Computed values

Within rev-vdW-DF2, orthorhombic Sr6SiGeO2 (Imm2) (external pressure of 2 GPa) (remark: doubtful: the cell isn't fully relaxed) is found to have an average volume per atom of 25.0 Å³ per atom.
orthorhombic Co4GaAl3 (Pmmm) was studied in DFT-LDA, where its D(E) averaged from about 0.4 eV below to about 0.4 eV above EF equals 0.547 states/eV per atom.
KZnHgGaSe4 (I-4) was studied in HSE06 hybrid DFT, where its ω_max(Γ) of the simulation cell equals 229.7 cm⁻¹.
orthorhombic AgCu2Bi (Pmmn) was studied in HSE06 hybrid DFT, where its D(E) averaged from about 0.2 eV below to about 0.2 eV above EF equals 0.245 states/eV per atom.
monoclinic Mn5Ir (C2/m) was studied in DFT (PBEsol) (remark: not the ground state), where its compression modulus equals 267 GPa.
La2NiZnSi2 (Pmm2) was studied in r2SCAN meta-GGA, where its D(E) averaged from about 0.2 eV below to about 0.2 eV above EF equals 0.665 states/eV per atom, its Drude plasma energy ħω_p averaged over directions equals 2.602 eV and its mean ρ0 × λ over crystal directions equals 23.69 10⁻¹⁶ Ω m².
monoclinic Ca2MgS3 (Cc) was studied in MACE-MPA-0 (machine-learned potential), where its G_Hill equals 10.37 GPa, its Young's modulus (Voigt–Reuss–Hill average) equals 28.78 GPa, its VRH Poisson's ratio equals 0.387, its aggregate compressional wave velocity VP equals 5.381 km/s, its speed of sound (shear waves, polycrystal) equals 2.307 km/s and its θD from elastic constants equals 254.1 K.
Within r2SCAN meta-GGA, Pt2Pd2Hg (Immm) is found to have a density of 16.64 g/cm3, an average nearest-neighbor distance ⟨dNN⟩ of 2.731 Å, an a-axis length of 2.839 Å, a b-axis lattice constant of 4.043 Å, a c-axis lattice parameter of 13.97 Å and a Hg-site bond length averaged over the 12 nearest neighbours of 2.853 Å.
Within r2SCAN meta-GGA, cubic LaNiBi (F-43m) (shear strain of +1.2% between the [001] and [110] directions) is found to have a strain energy of 0.300 meV atom⁻¹ and a shear component of the stress tensor of 0.320 GPa.
Within DFT (PBEsol), hexagonal TiNbAlC (P6_3mc) is found to have an average volume per atom of 13.9 Å³ per atom.
orthorhombic NaNCO (Cmcm) was studied in GW (G0W0@HSE06), where its calculated minimum direct energy gap equals 8.768 eV.
Within vdW-DF-C09, rhombohedral MgHgO2 (R-3m) (+1.2% uniaxial strain parallel to [0001]) is found to have an average volume per atom of 13.5 Å³ per atom.
Within r2SCAN+SOC, monoclinic FrNa2I2Br (Cm) (remark: doubtful: it includes the strain energy of another functional's geometry) is found to have an E_f of -1.71 eV/atom.
orthorhombic Hg4Se3S (Amm2) (external pressure of 1 GPa) was studied in DFT (PBEsol) (remark: without LO-TO splitting), where its maximum zone-center phonon frequency (no LO-TO splitting) equals 247 cm⁻¹.
tetragonal Au3Pt (I4/mmm) was studied in HSE06 hybrid DFT, where its E_f equals 0.02 eV/atom.
Within optB88-vdW, rhombohedral Rb4CsH5 (R-3m) is found to have an average volume per atom of 25.8 Å³ per atom.
Within r2SCAN meta-GGA, B1 AlN (-1.2% biaxial strain parallel to (001)) is found to have a frequency of the lowest Γ-point optical mode (negative values denote imaginary frequencies) of 426.5 cm⁻¹, a κl,avg (300 K) of 91.00 W/(m·K), a κ_lat ⊥ c at room temperature of 93.43 W/(m·K), a lattice thermal conductivity κL along c at room temperature of 86.12 W/(m·K) and an isotropic average of the lattice thermal conductivity tensor at room temperature in the absence of isotopic disorder of 91.07 W/(m·K). In experiments on unstrained AlN (P63mc), the thermal conductivity is 250 W/(m K) (ceramic). In experiments on unstrained AlN (hexagonal, P63mc), the thermal conductivity is 285 W/(m K).
Within HSE06 hybrid DFT, orthorhombic MnFeInGa (Pmmm) (-3% biaxial strain parallel to (010)) is found to have a frequency of the lowest Γ-point optical mode (negative values denote imaginary frequencies) of 93.85 cm⁻¹.
trigonal CdHgBe2Te4 (P3m1) was studied in TASK, where its electron band mass equals 0.16 mₑ.
SrCaSb4 (P-1) (-1% biaxial strain in the (001) plane) was studied in DFT (PBEsol), where its D(E) averaged from about 0.4 eV below to about 0.4 eV above EF equals 0.322 states/eV per atom, its strain energy equals 1.689 meV atom⁻¹ and its average in-plane normal stress (+ tensile, − compressive) equals -0.936 GPa.
tetragonal Zr2Ti2PbP (I4mm) was studied in DFT (PBEsol), where its frequency of the lowest Γ-point optical mode (negative values denote imaginary frequencies) equals 98.84 cm⁻¹.
triclinic Ir2SnGeSe8 (P-1) was studied in r2SCAN+D3(BJ), where its D(E) averaged from about 0.4 eV below to about 0.4 eV above EF equals 0.597 states/eV per atom and its ω_max(Γ) of the simulation cell equals 224.6 cm⁻¹.
Within r2SCAN+rVV10, rhombohedral Pb4GeS4Se (R3m) is found to have an E_f of -0.61 eV/atom.
Within RPA@r2SCAN, tetragonal Cu2IrGa (P4/mmm) is found to have an E_f of -0.23 eV/atom.